Computed values

Q: What does VASP (PBE+U) give for Hg-doped Al6Ga26In4N36?
A: The hole capture barrier is 0.271 eV and the electron capture coefficient (radiative) is 0.241 10⁻¹³ cm³/s.

Q: What does VASP (PBE+U) give for Be-doped GaN?
A: The hole capture barrier is 0.0176 eV and the electron capture coefficient (radiative) is 0.311 10⁻¹³ cm³/s.